DFT results

When the (211) surface of Ti6ZnSb (space group Pm-3) is calculated with DFT-PBEsol, the surface energy is 1.88 J/m2.
We ran DFT-HSE06 on trigonal RaCu$_2$GeS$_4$ (space group P3$_1$21, trigonal) and found that its calculated band gap is 2.38 eV.
When Ru5Rh7 (space group Cmmm) is calculated with r²SCAN+rVV10, the volume is 13.5 Å³/atom.
We ran DFT-r2SCAN on rhombohedral Zr$_3$O$_2$ (space group R$\bar{3}$c, rhombohedral) and found that its volume is 14.4 Å³/atom.
When the (11-20) surface of LaPd5 (space group P6/mmm) is calculated with RPBE, the adsorption energy of H by RPBE is -0.588 eV, the adsorption energy of CO by RPBE is -1.70 eV and the adsorption energy of H less that of CO by RPBE is 1.11 eV.
When rhombohedral InGeTe (space group R$\bar{3}$m, rhombohedral) (orbitals: Ge In Te) is calculated with the single-layer tool (HSE06, on r²SCAN+rVV10's structure), the band gap of a free layer in HSE06 is 0.76 eV.
When Co at an interstitial site ($\mathrm{Co_{i}}$) in orthorhombic Fe$_5$B$_2$ (space group Cmmm, orthorhombic) is calculated with DFT-r2SCAN, the change of the cell's net moment with one Co atom added is 1.14 μB.
We ran DFT-PBEsol on nitrogen dissolved at low concentration in monoclinic Zr$_5$NbC$_5$ (space group C2/m, monoclinic) and found that its heat of solution of N on C's site is -3.20 eV, its heat of solution of N on C's site at saturation is 0.24 eV and its change of volume by one atom of N on C's site is -1.7 Å³.
When orthorhombic Y$_3$MgIn (space group Cmcm, orthorhombic) is calculated with DFT-r2SCAN (remark: the magnetic order is undecided), the largest atomic moment is 0.34 μB, the magnetisation is 0.10 T, the size of the spin polarisation at Fermi level is 3 % and the lead of parallel spins over the best other order is 5 meV per magnetic atom.
We ran DFT-r2SCAN on MgGa2As2 (space group R-3m) and found that its shear modulus is 39 GPa and its Young's modulus is 98 GPa.
We ran r²SCAN+rVV10 on monoclinic Y$_2$Zr$_3$Si$_4$ (space group P2$_1$/c, monoclinic) and found that its density is 5.19 g/cm³, its energy above competing phases is -25 meV/atom, its cohesive energy is 6.06 eV/atom and its states at Fermi level is 0.61 per eV per atom.
When H at an interstitial site ($\mathrm{H_{i}}$) in uzonite (As$_4$S$_5$) is calculated with the study of a defect (r²SCAN+rVV10, against HSE06's band edges), the defect's formation energy in mid-gap, under the growth that favours it is 1.32 eV.
When MnFeCo2P2 (space group Pmc21) is calculated with DFT-r2SCAN, the largest atomic moment is 3.23 μB, the magnetisation is 0.90 T, the size of the spin polarisation at Fermi level is 31 % and the lead of parallel spins over the best other order is 29 meV per magnetic atom.
We ran DFT-r2SCAN on a (210) slab of cubic TaTc (space group Pm$\bar{3}$m, cubic) and found that its work function is 4.06 eV.
We ran DFT-r2SCAN on Li at an interstitial site ($\mathrm{Li_{i}}$) in triclinic Ta$_6$S (space group P$\bar{1}$, triclinic) and found that its binding energy of one added Li atom is -2.07 eV, its voltage for one added Li atom is -2.07 V, its volume that one added Li atom takes up is 9.1 Å³ and its change of the cell's net moment with one Li atom added is 0.00 μB.
We ran DFT-HSE06 on monoclinic Bi$_{24}$TiSb$_7$Te$_{48}$ (space group Cm, monoclinic) and found that its calculated band gap is 1.01 eV.